Computed values

When PbFCl-type LaOCl is calculated with PBEsol+SOC, the c44 is 32.79 GPa, the Poisson's ratio (Hill) is 0.293, the polycrystalline longitudinal elastic wave velocity vl is 4.838 km/s, the polycrystalline transverse sound velocity is 2.616 km/s and the Debye temperature from elastic wave velocities is 326.3 K. We ran DFT (PBEsol) on AuAlO2 in R-3m, rhombohedral and found that its unit-cell edge length a is 2.834 Å, its c-axis length is 18.64 Å, its density ρ is 9.832 g/cc and its mean NN distance is 2.100 Å. We ran r2SCAN meta-GGA on TiMo2 in I4/mmm and found that its volume per atom is 16 Å³/atom. When w-BN (+2% uniaxial strain along [0001], other dimensions held) is calculated with DFT (PBE), the relative permittivity εr (electronic contribution, averaged over directions) is 4.579. As measured, unstrained BN (zincblende, F-43m) has an electronic permittivity of 4.5. When hexagonal CuSe is calculated with DFT (PBEsol), the unit-cell edge length a is 3.965 Å, the c-axis length is 17.17 Å, the density ρ is 6.073 g/cc and the mean NN distance is 2.350 Å. As measured, CuSe (P63/mmc) has a = 3.94, c = 17.25 Å (covellite type (B18)) and a density of 5.99 g/cm³ (klockmannite (α)). When hcp Co in P63/mmc, hexagonal (+1% uniaxial strain along [0001]) is calculated with DFT (PBEsol), the net spin moment is 1.6 μB per atom. In the lab, unstrained Co (hexagonal, P63/mmc) shows a saturation moment per atom of 1.71 μB (low temperature). We ran DFT (PBE) on SrIn2 in P63/mmc (+2% uniaxial strain along [1-100], other dimensions held) and found that its mean NN distance is 3.169 Å, its minimum first-shell distance around In is 3.053 Å and its longest In bond length in the first coordination shell is 3.868 Å. We ran PW91 on Ca2NH in P-3m1 (+4.5% shear strain between [11-20] and [1-100]) (remark: without LO-TO splitting) and found that its ω_max(Γ) is 756 cm^-1.